First-principles data

Q: What does HSE06 on r2SCAN geometries give for an O atom (bonded to 1 In and 2 Ga; 1.95 Å from the defect) at interstitial H (charge -1; as a hydroxyl; nearest metals Zn at 2.4 Å, Zn at 2.5 Å, Ga at 2.5 Å, Ga at 2.5 Å and In at 2.8 Å) in amorphous InGaZnO4 (remark: such values missed their lab check; a learned potential made the glass; metals trap two of the electrons, and in HSE06 such forms are almost never as stable as charge +1)?
A: The C_Q (e²qQ/h) of ¹⁷O is 4.92 MHz.

Q: What does r2SCAN meta-GGA give for an O atom (bonded to 3 In and 1 Zn at 2.00 to 2.24 Å) in a-In–Ga–Zn–O with cation ratio In:Ga:Zn = 3:1:2 (quenched sample no. 5, free of defects) (remark: such values missed their lab check; a learned potential made the glass)?
A: The C_Q (e²qQ/h) of ¹⁷O is 1.60 MHz and the asymmetry parameter of the nuclear quadrupole interaction is 0.64.

Q: What does LAK on r2SCAN geometries give for an O atom (bonded to 4 Zn; 2.44 Å from the defect) at interstitial H (charge -1; as a hydroxyl; nearest metals Zn at 2.4 Å, Zn at 2.6 Å, Zn at 2.7 Å, Zn at 2.7 Å and Zn at 2.9 Å) in amorphous indium-zinc oxide (1:1 In:Zn) (remark: such values missed their lab check; a learned potential made the glass; it may ionize in a larger cell; metals trap two of the electrons, and in HSE06 such forms are almost never as stable as charge +1; includes a lasting rearrangement of the glass)?
A: The C_Q (e²qQ/h) of ¹⁷O is 2.01 MHz.